| Crystal | Space group | System | Method | Remark | Result |
|---|---|---|---|---|---|
| low-density amorphous InGaZnO$_4$ (5.24 g/cm³) | - | O atom (bonded to 1 In and 2 Ga; 3.04 Å from the defect) at interstitial H (charge -1; as a hydroxyl; nearest metals Ga at 2.3 Å, Zn at 2.6 Å, Ga at 2.7 Å, Ga at 3.0 Å and In at 3.6 Å) | LAK on r2SCAN geometries | such values missed their lab check; a learned potential made the glass; metals trap two of the electrons, and in HSE06 such forms are almost never as stable as charge +1 | ¹⁷O NMR quadrupolar coupling parameter C_Q 4.70 MHz |
| atomic O adsorbed on fluorinated bixbyite Y2O3(111), with 3.1 bridging F per nm² | - | coverage of 0.52 nm⁻² | rev-vdW-DF2//r2SCAN+rVV10 | not checked against measurements | adsorption energy, negative when adsorption is favourable -3.25 eV; binding energy relative to ½ O$_2$ (negative = more stable than ½ O$_2$) -0.17 eV |
| gas-phase DEA pathway of Ru(CO)$_2$(PH$_3$) with Ru(CO)(PH$_3$)⁻ as the ionic fragment and CO as the neutral fragment | - | - | B2GP-PLYP-D3(BJ)//ωB97X-D3(BJ) | not checked against measurements | thermodynamic energy threshold E$_{thr}$ at 0 K 0.99 eV |
| monoclinic (P21/c) HfO2 with Ti on 12.5% of the cation sites | - | clamped to the polar phase's (001) plane at 0% biaxial strain, in its own lowest orientation, one quasi-random Hf28Ti4O64 cell | r²SCAN | not checked against measurements | min(a$_{pc}$, b$_{pc}$, c$_{pc}$) 4.990 angstrom; pseudocubic lattice parameter b$_{pc}$, with a$_{pc}$ ≤ b$_{pc}$ ≤ c$_{pc}$ 5.238 angstrom; longest pseudocubic lattice parameter 5.239 angstrom |
| bare Mo(110) surface | - | reaction [C4H9O3P]H* + Mo(NtBu)2(NMe2)2 → [C4H9O3P]Mo(NtBu)2(NMe2)* + HNMe2 (Mo(NtBu)2(NMe2)2 = bis(tert-butylimido)bis(dimethylamido)molybdenum) at a full inhibitor layer of butylphosphonic acid (bound by BuPO3H2 → PC4H10O3* + ½ H2; 5.9 per nm²), less one molecule per cell,, 1.54 nm² supercell | rev-vdW-DF2//r2SCAN+rVV10 | not checked against measurements; from a constrained structure, not a true saddle; the reference layer relaxed to a lower form | transition-state energy relative to the separated reactants 4.35 eV; E$_{TS}$ − E$_{IS}$, with the adsorbed state as initial state (IS) 4.91 eV |
| the gas-phase dissociative ionization e⁻ + SiClBr3 → SiClBr2⁺ + Br + 2 e⁻ | - | - | r2SCAN-D4//ωB97X-D3(BJ) | not checked against measurements | thermodynamic energy threshold E$_{thr}$ at 0 K 11.49 eV |
| SnO2 (P42/mnm) with As on 6.25% of the Sn sites (1.7×10²¹ cm⁻³) | - | periodic array of neutral dopants, at the undoped r2SCAN lattice, no spin-orbit coupling | LAK on r2SCAN geometries | not checked against measurements | Fermi level position above the conduction band edge of the undoped host in the rigid-band approximation (RBA) at the same electron count 1.537 eV; density of states at the Fermi energy for a rigid-band model of the pristine host with equal electron density 2.3e+21 per eV per cm³ |
| Si(110) surface with its remaining dangling bonds terminated by H | - | reaction Ga(CH3)3(g) → Ga(CH3)2* + CH3* (dissociative adsorption) at two top atoms that surface each other across a trough (bare Si and bare Si), 1.25 nm² surface cell | RPBE//r2SCAN+rVV10 | not checked against measurements | adsorption energy before reaction, E(adsorbed) − E(separated) 0.24 eV; reaction energy relative to the separated reactants -1.88 eV |
| Mo(CO)6 adsorbed on Si-terminated tetragonal MoSi2(112) precovered with 2.4 Cl per nm² | - | 1.65 nm² cell | RPBE//rev-vdW-DF2 | the same calculation in rev-vdW-DF2 missed its lab check on clean surfaces; an adsorbed state may be short-lived; it binds differently on the clean surface | coverage-induced change in adsorption energy from the clean surface (positive if weaker) -0.55 eV |
| Ta | Im-3m | in biaxial tension in (100), equal strains in the plane, free along its normal | r²SCAN | - | separation r(Ta–Ta) of the neighboring atoms pulled apart most when biaxially strained by 14% 3.765 angstrom; separation r(Ta–Ta) of the neighboring atoms pulled apart most when biaxially strained by 15% 3.798 angstrom; separation r(Ta–Ta) of the neighboring atoms pulled apart most when biaxially strained by 15.2% 3.807 angstrom; separation r(Ta–Ta) of the neighboring atoms pulled apart most when biaxially strained by 15.5% 3.815 angstrom; separation r(Ta–Ta) of the neighboring atoms pulled apart most when biaxially strained by 15.8% 3.823 angstrom; separation r(Ta–Ta) of the neighboring atoms pulled apart most when biaxially strained by 16% 3.831 angstrom |
| Ge(110) with adsorbed H covering the rest of the surface | - | band of the wag of SiH2 bonded to Ge and Si (one mode per cell) at the reacting site after the step Si2H6(g) → Si2H5* + H* (at two bonded surface atoms (bare Ge and bare Ge)), cell area 1.4 nm² | r2SCAN+rVV10 | not checked against measurements; this method's intensities are noisy on Si and Ge, and weak ones by twofold or more; the product may have lower forms | infrared band strength per cell for out-of-plane polarisation 65 km/mol |
| Au | Fm-3m, No. 225 | Co substituting for Au at an intrinsic stacking fault (ISF) on (111) | PBEsol on r2SCAN geometries | not checked against measurements | ΔE$_{seg}$ (site adjacent to the fault plane, nearest position, negative = segregation favored) 0.086 eV; minimum segregation energy among sites near the fault, negative if attractive 0.006 eV |
| Gd,Ce-codoped polar orthorhombic (Pca2_1) ZrO$_2$ with Gd on 6.25% and Ce on 3.12% of the cation sites and compensating vacancies on 1.56% of the O sites | - | σ = 0, one Zr$_{29}$Gd$_2$CeO$_{63}$ SQS supercell, coherent polarization reversal with polar/spacer layer exchange | r2SCAN+rVV10 | - | average anion displacement relative to the cations 0.496 angstrom; Z* of an anion averaged over its travel -1.97 e |
| amorphous Al$_2$O$_3$ with 7.2 OH/nm² | - | reaction MoCl5 → MoCl4* + Cl* at a full inhibitor layer of pyrrole (bound by pyrrole + OH* → C4H4N* + H2O; 2.7 per nm²), 1.11 nm² supercell, gas pressure 10 Pa | transition-state theory on optB88-vdW//r2SCAN+rVV10 | not checked against measurements; one patch of a glass that a learned potential made; the product can fall back, so it assumes a further step that takes 1 s; the slab has a lower form; with estimated vibrations | log10 of the site-normalised net rate (s⁻¹) at 250 °C, parallel reactions not considered -6.6; log10 of the site-normalised net rate (s⁻¹) at 400 °C, parallel reactions not considered -8.2; log10 of the site-normalised net rate (s⁻¹) at 550 °C, parallel reactions not considered -9.2 |
| polar orthorhombic (Pca21) Hf0.5Zr0.5O2 with Sn on 12.5% of the cation sites | - | stress-free, one quasi-random Hf14Zr14Sn4O64 cell, uniform polarization reversal through the tetragonal structure | LDA | the same calculation in r2SCAN+rVV10 missed its lab check; the tetragonal structure is no minimum here, so the path may pass by others; real films switch at far lower fields | E$_c$,int from the path's maximum slope, forward direction 12.5 MV/cm; intrinsic coercive field from max. dE/dP along the path, backward switching 12.0 MV/cm |
| the reaction CH2NH2* → CH2NH* + H* on Ru(10-11) | - | - | harmonic transition-state theory on r2SCAN+rVV10//rev-vdW-DF2 | the same calculation in rev-vdW-DF2 missed its lab check on barriers | base-10 logarithm of the forward reaction rate constant in s⁻¹ at 200 °C 6.0; base-10 logarithm of the forward reaction rate constant in s⁻¹ at 300 °C 7.2; base-10 logarithm of the forward reaction rate constant in s⁻¹ at 400 °C 8.0; log10(k$_{rev}$/s⁻¹) at 300 °C, per site at unit coverages 0.2 |
| gaseous Al(NHMe)3 | - | - | PBE0-D3(BJ) | - | Al-N internuclear separation (center-ligand) 1.773 angstrom; IAO charge on the central Al 1.25 e; atoms-in-molecules (AIM) charge of the central Al atom 2.44 e |
| gaseous MoO2Br2 | - | name: dibromodioxomolybdenum | ωB97M-V//ωB97X-D3(BJ) | - | Br 4p AO contribution to the ionized MO (vertical ionization) 95 %; O 2p AO contribution to the ionized MO (vertical ionization) 5 %; rms radius of the orbital vacated by ionization without geometry relaxation 2.3 angstrom |
| gas-phase reaction Sr(dmap)2 → Sr(dmap) + dmap | - | dmap: 1-dimethylamino-2-propoxo | ωB97M(2)//PBE0-D3(BJ) | not checked against measurements | bond dissociation energy at 298 K (as an enthalpy) 431.5 kJ mol⁻¹ |
| bare Pt(111) | - | tetrakis(dimethylamido)molybdenum adsorbed, 1.07 nm² cell, gas at 10 Pa | transition-state theory on rev-vdW-DF2//r2SCAN+rVV10 | this method missed its lab check on desorption; its electronic state is in doubt | base-10 logarithm of the equilibrium fractional coverage of the intact adsorbate at 250 °C, without reactions 0.0 |
| methyl-terminated OSG (SiCOH) with Me/Si ≈ 0.33 (Si$_{30}$C$_{10}$O$_{55}$H$_{30}$ cell) | - | reaction Si-O + HCl → Si-Cl + H-O of one molecule with one Si-O bond, no molecule present yet, one scissile bond of 1.62 Å chosen for a low-energy TS, Si to be attacked linked to 4 O, leaving-group O linked to 2 Si at 122° to that bond | r2SCAN+rVV10 | the glass is a bond-switching model | Bader charge on Si at the site of attack 3.26 e; Bader charge on the leaving O atom -1.63 e |
| antipolar orthorhombic (Pbca) ZrO2 with Sc on 6.25% of the cation sites and compensating vacancies on 1.56% of the O sites | - | clamped to the polar phase's (001) plane at 0% biaxial strain, in its own lowest orientation, one quasi-random Zr30Sc2O63 cell | GGA-PBEsol | not checked against measurements | energy difference from the polar Pca2_1 film, E − E$_{film}$(Pca2_1) -6.8 meV per formula unit |
| unsupported 6-cation-layer Hf$_{0.5}$Zr$_{0.5}$O$_2$ (010) slab cleaved from the monoclinic P21/c phase | - | alternating Hf and Zr planes, +3% biaxial strain, clean surfaces | one-shot HSE06 on r2SCAN+rVV10 orbitals and geometries | not checked against measurements; the k-mesh can miss a band edge | ionization energy of the surface with the higher vacuum level 8.67 eV; IP (surface with the lower vacuum level) 8.60 eV; E$_{vac}$ − E$_{CBM}$ at the surface with the higher vacuum level 3.42 eV; electron affinity χ at the face with the lower vacuum level 3.35 eV; computed energy gap (counting any surface states) 5.25 eV |
| the gas-phase reaction CH3NHCH2CH2N(CH3)CH3 → CH3N(CH3)CH2CH2NCH2 + H2 | - | - | ωB97M(2)//PBE0-D3(BJ) | the same calculation in ωB97M-V missed its lab check on main-group barriers | enthalpy of activation at 298 K for a single step 291.5 kJ mol⁻¹ |
| aqueous Ga(OH)$_2$(H$_2$O)-NHGa(OH)$_2$(H$_2$O) + HF reaction (Ga–N cleavage, GaN cluster model) | - | explicit solvation by 3 further H2O, 1 mol dm⁻³ etchant, mechanism in which the metal first coordinates the new ligand | r2SCAN-D4/SMD//B3LYP-D4 | this method missed its lab check; includes the metal's uptake of water; the metal may hold too few waters; forms with a further bridge, which can be much lower, were left out | G$_{rel}$ of the reactant complex (RC) at 25 °C, with the infinitely separated reactants set to zero -18.4 kJ mol⁻¹; G(TS1) − G(separated reactants) for Ga–F bond formation with H transfer at 25 °C 3.4 kJ mol⁻¹; ΔG of the intermediate vs. separated reactants (bond intact, new ligand other than H2O on the metal, 25 °C) -34.0 kJ mol⁻¹; Gibbs free energy of TS2 (Ga–N bond cleavage) relative to the separated reactants at 25 °C 17.4 kJ mol⁻¹; ΔG(separated reactants → product complex) at 25 °C -47.1 kJ mol⁻¹ |
| gaseous GaCl2(SMe)⁻ | - | doublet, anion of: dichloro(methanethiolato)gallium | ωB97X-D3(BJ) | - | stockholder (Hirshfeld) charge on Ga 0.12 e; net charge on each Cl atom from Hirshfeld population analysis -0.39 e; Hirshfeld charge on the methanethiolato ligand -0.35 e; unpaired spin population on gallium from Hirshfeld analysis 0.65; minimum Cl atomic spin population (Hirshfeld) 0.09; maximum Hirshfeld spin population on a single Cl atom 0.10 |
| gaseous AsOCl3 | - | name: trichlorooxoarsenic | ωB97M-V//ωB97X-D3(BJ) | - | cation relaxation energy (E$_{relaxed}$ − E$_{neutral}$ geometry) -0.72 eV; energy of the relaxed anion relative to the anion at the neutral geometry -1.34 eV |
| gaseous Mg(NH2)(OtBu) | - | name: amido(tert-butoxo)magnesium | r2SCAN-D4//ωB97X-D3(BJ) | not checked against measurements | IE_v 8.03 eV; adiabatic ionisation energy to the rearranged cation 8.10 eV; AEA 0.46 eV; vertical detachment energy of the anion 1.20 eV |
| gas-phase reaction CH3CH(CH3)NCCHNC(CH3)CH3 → CH3C(CH3)NCH + CH3CH(CH3)NC | - | - | r2SCAN+rVV10//PBE0-D3(BJ) | not checked against measurements | molar enthalpy of reaction at 298 K 197.8 kJ mol⁻¹ |
| one hydrogen atom introduced into the amorphous Mo$_2$C structure | - | single-cell value, topmost saddle of the optimal percolation path, neighbors Mo (1.74 Å), Mo (1.77 Å), Mo (1.77 Å) | r²SCAN | a learned potential made the glass | QTAIM charge on H -0.48 e; partial atomic volume Ω_H (rough estimate) 2.9 Å³; maximum host-atom displacement d$_{max}$ (found for molybdenum) 0.15 angstrom |
| Al(OH)$_2$(H$_2$O)-OSi(OH)$_3$(aq) | - | unreacted, with the bond to be attacked shown as a dash | B3LYP-D4/C-PCM | - | Al–O distance to the leaving group 1.746 angstrom |
| two-atom system of uncharged Sr and Sn in free space | - | vs. E$_{cm}$, classical scattering on the repulsive part of V(r), lowest state found | scalar-relativistic r2SCAN | not checked against measurements | elastic momentum-transfer cross section Q$_m$ at 100 eV 5.40 Å²; elastic momentum-transfer cross section Q$_m$ at 300 eV 3.31 Å²; elastic momentum-transfer cross section Q$_m$ at 1000 eV 1.83 Å²; elastic momentum-transfer cross section Q$_m$ at 3000 eV 0.966 Å² |